First-principles data

crystal; case; functional; remark; result
α-quartz SiO2(0001) with 9.7 geminal silanols per nm²; etch step (*O)2SiF2 + H2O(g) + H2O(g) → (*O)SiF2(OH) + *OH + H2O(g) (H2O breaking the Si-O back bond, with a second H2O as the proton's relay), 1.44 nm² cell; HSE06-D3(BJ)//r2SCAN+rVV10 with a CCSD(T) cluster correction; "not checked against measurements; a better way to the gas may need less"; desorption energy E_des of the volatile product 0.56 eV
F-covered amorphous HfO₂ (6.7 F atoms/nm²); etch step *HfF5 + *O + HF(g) + H2O(g) → *HfF5-F + *O-H + H2O(g) (HF splitting its H-F bond over HfF5 and O, with H2O as the proton's relay), at a site where one Hf atom starts bonded to F at 1.89, F at 2.06, F at 2.09, F at 2.15, F at 2.16, O at 1.96 Å, 1.19 nm² cell; ωB97M-V//r2SCAN+rVV10; "not checked against measurements; a better way to the gas may need less; one patch of a glass that a learned potential made; one site of one small amorphous model; the surface is metastable, as it has a lower form"; desorption energy of the product molecule 0.90 eV
Cl-terminated Si(111) with one Cl per top-layer Si atom; "etch step (*Si)SiCl3 + *Si-Cl → *Si-*Si + SiCl4(g), where the two that stay were already bonded before the step (SiCl4 leaving, with a neighbour's Cl; once the site has reacted with 2 HCl), surface area of 1.15 nm² per cell"; r2SCAN+rVV10; "this method missed its lab check on desorption; a better way to the gas may need less; includes the strain of a crowded layer"; desorption energy of the product molecule 0.56 eV